Computed values

formula & symmetry & theory & net spin moment [μB per atom] \\
\hline
Tl2NiMnO6 & #73 & r2SCAN+U & 0.0 \\
CaIn2SbAs & #164 & HSE06+D3 & 0.0 \\
Ba8AgP5 & #17 & r2SCAN+rVV10 & 0.0 \\
Bi2Ti2O7 & #144 & r2SCANh & 0.0 \\
Ti6CuAg2 & #139 & DFT-r2SCAN & 0.0 \\
Rb2TlGaSn4 & #9 & DFT-r2SCAN & 0.0 \\
Ga3Al & Pm-3m & DFT-r2SCAN & 0.0 \\
PdBe2 & #194 & DFT-r2SCAN & 0.0 \\